Rb2GeClBr5 [No. 107], +2.4% biaxial strain in the (001) plane by DSH → theoretical smallest direct gap 3.757 eV
Au2Ag3 [No. 166] by EAM (force field) (remark: without LO-TO splitting) → highest zone-center phonon frequency 156 cm-1
Y2O [P-3m1], on the lattice of Sc2O by DFT (LDA) → density of states within about 0.2 eV of the Fermi level 0.926 states/eV per atom, mean Fermi velocity 2.454 10⁵ m/s
Sr6Al2O [No. 225], on the lattice of Sr6In2O by vdW-DF → theoretical band gap 0.00 eV